First-principles data

r2SCAN+rVV10 gives rutile TiO2 with 1 In for Ti and 1 P for Ti in 16 formula units (lowest arrangement found, stress-free, space group Cm) (remark: not checked against measurements) an effective coordination number (ECoN) of P of 4.9, a maximum P displacement from the ideal position of 0.36 Å, a mean indium–ligand distance of 2.118 Å, a min. In bond length of 2.086 Å, an effective coordination number (ECoN) of In of 6 and a maximum In displacement from the ideal position of 0.07 Å.
r2SCAN meta-GGA predicts that silicon carbide (No. 216) (pure shear stress on the (001) plane in the [100] direction) (remark: past the peak, where the crystal may have given way) has a strain normal to the shear plane at 36.8% shear strain of 13.9 %.
DFT (PBEsol) gives W substituting for Ni at the Σ5 (210)[001] symmetric tilt grain boundary in fluorite NiSi$_{2}$ (Γ = 1/1.30 atoms/nm²) (remark: not checked against measurements; the cut leaves faces that lie above the crystal's plain ones) a solute-induced change in the work of separation per solute atom in the Rice-Wang model, solute staying where cleavage leaves it (negative = embrittling) of 1.24 eV.
r2SCAN+rVV10 gives the tetragonal polymorph of Hf$_{0.75}$Zr$_{0.25}$O$_{2}$ (P42/nmc) with silicon replacing 3.12% of the host cations (zero pressure, one Hf$_{23}$Zr$_{8}$SiO$_{64}$ SQS) (remark: the tetragonal cell is distorted, and is tetragonal only on average) a Si effective coordination number of 4.0, a mean Si bond length of 1.665 Å, a Hf effective coordination number of 6.5, a mean Hf bond length of 2.125 Å, a Zr effective coordination number of 6.6 and a mean Zr bond length of 2.150 Å.
ωB97X-D3(BJ) predicts that the gas-phase ligand exchange Cu(dmap)2 + Al(CH3)3 → Cu(dmap)(CH3) + Al(dmap)(CH3)2 (dmap: 1-dimethylamino-2-propoxide) has an entropy change of the reaction at 298 K and 1 bar of 10.9 J/(mol K) and a ΔZPE_rxn of 5.0 kJ mol⁻¹.
PBEsol ΔSCF on r2SCAN+rVV10 geometries predicts that a Cl atom (bonded to 2 Ga of the surface) of reacted TaCl5 (split into Cl4Ta (on Ga and O) and Cl (on Ga)) on bare β-Ga2O3(010) (coverage 0.73 per nm²) (remark: its lab check passed, but had no case like this; the surface is metastable, as it has a lower form; other products may be lower) has a BE(Cl 2p3/2) relative to E$_{vac}$ of the surface prior to adsorption (single-line experimental calibration) of 205.49 eV.
r2SCAN+rVV10 gives the reaction Zn-O + H2 → Zn-H + H-O of one molecule with one Zn-O bond in amorphous ZnSnO$_{3}$ network (product, at a typical 2.07 Å Zn–O bond, attacked Zn bonded to 4 O, leaving O to 3 Zn and 1 Sn at 80°, 109° and 125° to the bond) (remark: a learned potential made the glass; other bonds change too; reducing the cations instead may be far more favourable) a separation between the Zn under attack and the departing O of 2.68 Å, a Zn–H distance (attacked atom to the molecule's attacking atom) of 1.78 Å, a distance between the attacking H of the molecule and the transferred H of 1.43 Å and an interatomic distance between the departing O and the migrating H of 1.00 Å.
CCSD(T) with measured sublimation enthalpies and rev-vdW-DF2's formation energy of the solid predicts that the reaction Ir(C2H4)2Cp(g) + 15/7 AlH(CH3)2(g) → IrAl(s) + 8/7 AlCp(g) + 2 C2H4(g) + 25/7 CH4(g) has a 298 K reaction enthalpy of -3.42 eV.
LAK on r2SCAN geometries gives an O atom (bonded to 1 In and 2 Ga; 1.73 Å from the defect) at an O vacancy holding two H (charge +2; as one H on metal and a hydroxyl; the missing O was bonded to 1 In and 2 Ga; nearest metals Ga at 1.8 Å, In at 2.2 Å, Ga at 2.5 Å, Ga at 3.4 Å and Ga at 3.8 Å) in amorphous In-Ga-Zn oxide (In:Ga:Zn = 2:3:1) (remark: such values missed their lab check; a learned potential made the glass) a ¹⁷O quadrupolar coupling constant C_Q of -3.29 MHz.
LAK on r2SCAN geometries gives an O atom (bonded to 4 In; 3.13 Å from the defect) at an O vacancy with one H 2.7 Å away (charge -1; as H on metal; the missing O was bonded to 2 In and 1 Ga; the metals nearest to the vacant site are In at 1.5 Å, Ga at 1.7 Å, In at 2.9 Å, Zn at 3.2 Å and In at 3.3 Å) in non-crystalline In–Ga–Zn oxide with [In]:[Ga]:[Zn] = 3:1:1 (remark: such values missed their lab check; a learned potential made the glass; metals trap two of the electrons, and in HSE06 such forms are almost never as stable as charge +1; includes a lasting rearrangement of the glass) a ¹⁷O quadrupolar coupling constant C_Q of 2.94 MHz.
r2SCAN with half a core hole gives an O atom (of a hydroxyl; neighbours Zn at 1.97 Å (which has 4 O), Zn at 2.04 Å (4 O), Zn at 2.12 Å (5 O); H at 0.987 Å; 0.99 Å from the defect) at interstitial H (charge +1; as a hydroxyl; nearest metals Zn at 2.4 Å, Zn at 2.4 Å, Zn at 2.5 Å, Zn at 2.5 Å and Zn at 2.7 Å) in Ga-Zn-O in the amorphous phase (Ga:Zn at. ratio 1:5) (1 eV broadening, energies calibrated against the measured ZnO peak) (remark: such values missed their lab check; a learned potential made the glass) an O K-edge absorption onset at a cross section of 0.25 Mb of 533.98 eV, an O K-edge absorption centroid position in the 528–548 eV window of 540.17 eV, a 1st peak energy in O K-XANES (of 3 peaks) of 538.8 eV, an O K-edge XAS peak position (peak 2 of 3) of 540.2 eV and an E$_{peak}$ (O K-edge absorption, peak 3 of 3) of 546.4 eV.
r2SCAN meta-GGA predicts that a V$_{\mathrm{Nb}}$-B$_{\mathrm{i}}$ pair in niobium disilicide (No. 180) (in a hole beside the vacant site) (remark: not checked against measurements) has a formation energy relative to that of off-center B on Nb's site of -1.18 eV, a relative formation energy of B (most stable site = 0) under extreme Nb-rich conditions, at which a native defect forms at no energy cost of 4.58 eV, a relative formation energy of B (most stable site = 0) under extreme Si-rich conditions, at which a native defect forms at no energy cost of 0.00 eV and a formation energy relative to the most stable B site, at the midpoint of the chemical potential range of 1.85 eV.
HSE06 hybrid DFT predicts that a Ti$_{\mathrm{Zr}}$-N$_{\mathrm{O}}$ pair in monoclinic zirconia (No. 14) (charge 0, spin 1/2, on the O site with 3 Zr at a mean 2.09 Å, about C1 symmetry, nucleus: N with 1 Ti at 1.96 Å and 2 Zr at 2.18 to 2.24 Å, part of the defect and with the most spin) (remark: this charge is never the stable one) has an isotropic hyperfine parameter A$_{iso}$ of ¹⁴N of 18.6 MHz, a nitrogen-14 anisotropic hyperfine parameter (A∥ − a)/2 of 36.1 MHz, a ¹⁴N nuclear quadrupole coupling constant of 6.02 MHz, a quadrupolar asymmetry parameter η$_{Q}$ of 0.16, an integrated spin magnetization in the atom's Voronoi volume of 0.857 electrons and a spin-up minus spin-down s occupation in the atom's PAW sphere of 0.017 electrons.
r2SCAN+rVV10//rev-vdW-DF2 gives CH3 adsorbed on Al/Ni-terminated NiAl(110) precovered with 2.4 acac per nm² (1.64 nm² cell, acac: acetylacetonate) (remark: the same calculation in rev-vdW-DF2 missed its lab check on clean surfaces; the clean surface's cell may differ in width) a coverage-induced change in adsorption energy from the clean surface (positive if weaker) of 0.07 eV.
r2SCAN meta-GGA gives MgZnO$_{2}$ (space group 26, Pmc2₁) with an Sb concentration of 6.6×10²⁰ cm⁻³ on Mg sites (3.12% of them) (ordered alloy, periodic array of neutral dopants, at the undoped r2SCAN lattice, site symmetry m) (remark: not checked against measurements) a ⟨d$_{NN}$⟩ around Sb of 2.170 Å, a shortest bond length around Sb of 2.033 Å, a length of the longest bond between antimony and its nearest neighbours of 2.581 Å, a Sb off-center displacement of 0.20 Å and a mean NN distance d$_{NN}$ of the replaced atom (undoped host) of 1.964 Å.
PBEsol ΔSCF on r2SCAN+rVV10 geometries gives a Hf atom (bonded to 4 F, and to 2 Co of the surface) of intact adsorbed HfF4 on clean Co(0001) surface (at a coverage of 1.19/nm²) (remark: its lab check passed, but had no case like this; its calibration, in a metal, may not carry over; less sure for a transition metal in a compound) a Hf 4f7/2 core-level binding energy relative to E$_{F}$ (calibrated against one experimental peak) of 16.10 eV.